Computed values

When TmNiP [P63/mmc] is calculated with DFT-r2SCAN, the reflectance (450 nm) is 30 %, the reflectance (550 nm) is 45 %, the reflectance (633 nm) is 52 % and the reflectance (650 nm) is 51 %.
We ran r2SCAN+rVV10 on Y4BCl5 [C2/m] and found that its colour CIELAB (L*) is 58, its colour CIELAB (a*) is -4, its colour CIELAB (b*) is 9 and its colour CIELAB (C*) is 10.
When Sr2V3O9 [Cc] is calculated with r2SCAN+U, the mean electron mass is 3.50 electron masses.
When Ba2Au2In [C2/c] is calculated with DFT-r2SCAN, the energy of formation is -0.73 eV per atom.